Computed values

## CrMnAs in No. 129
revTPSS results
remark: doubtful
calculated band gap Eg: 0.0 eV

## YbPt5 in P6/mmm, +2.4% uniaxial strain along [0001], other dimensions held
DFT (PBEsol) results
uniaxial stress σ (positive in tension): 9.225 GPa